[r²SCAN] amorphous In-Ga oxide (In:Ga = 1:2), 48 Ga atoms, defect-free, quenched sample 3 (remark: not checked against measurements; a learned potential made the glass): standard deviation of per-atom Ga 1s binding-energy shifts in the initial-state approximation = 0.25 eV, most negative initial-state Ga 1s XPS chemical shift from the mean binding energy = -0.65 eV, highest initial-state Ga 1s core-level shift (CLS) with respect to the atoms' mean binding energy = 0.43 eV